Simulation summary

crystal & space group & system & functional & result \\
\hline
monoclinic rubidium tantalate & No. 12 & - & r2SCAN & formation energy -2.85 eV per atom \\
Ba$_{2}$RhNbO$_{6}$ & No. 225 & at 600 K & r2SCAN & frequency below which heat is carried in 100 nm grains (50%) 112 cm-1; frequency below which heat is carried in 100 nm grains (90%) 331 cm-1 \\